Calculated properties

At the rev-vdW-DF2//r2SCAN+rVV10 level, (2,4-dimethylpentadienyl)(ethylcyclopentadienyl)ruthenium adsorbed on a full inhibitor layer of acetic acid (bound by AcOH + OH* → C2H3O2* + H2O; 0.7 per nm²) on model SiOCH: methylated a-SiO2, 2.8 Si-CH3 nm⁻², 1.4 OH nm⁻² (1.45 nm² cell) (remark: not checked against measurements; one patch of a glass that a learned potential made; the slab may have a lower form) shows an energy change on adsorption of the intact molecule (negative if bound) of -0.62 eV.

According to DFT-PBEsol, the Σ9 (114)[1-10] symmetric tilt grain boundary in CsCl-type IrAl (remark: not checked against measurements) has a W_sep of 4.24 J m⁻².

At the r2SCAN+rVV10 level, Be-doped polar orthorhombic Hf0.5Zr0.5O2 (Pca2₁) with Be on 3.12% of cation sites and charge-compensating vacancies on 1.56% of O sites ((111) film at +2% biaxial strain, one quasi-random Zr16Hf15BeO63 cell) shows a volume per cation of 34.27 Å³, an average polar distortion amplitude per anion, measured from the fluorite positions of 0.204 angstrom and an average in-plane stress (positive = tensile, negative = compressive) of 5.9 GPa.

According to DFT-HSE06, F on O's site in rhombohedral LaAlO3 in R-3c (in its lowest form at each charge) (remark: rough, as the host's stress is far from linear; not checked against measurements) has a relaxation volume of the defect with charge +1, electron chemical potential at the VBM of 1.1 Å³, a V_rel (q = +1, EF = CBM) of -0.4 Å³, a biaxial strain coefficient of the formation energy ((001) plane, tensile strain positive) in charge state +1, Fermi energy at the valence-band maximum of -20 meV/%, a rate of change of the formation energy with uniaxial-stress tensile strain along [100], q = +1, Fermi energy at the valence band edge, lowest value over orientations of -11 meV/% and a maximum strain derivative of the defect formation energy over orientations, uniaxial tension along [100], charge state +1, Fermi level at the VBM of -1 meV/%.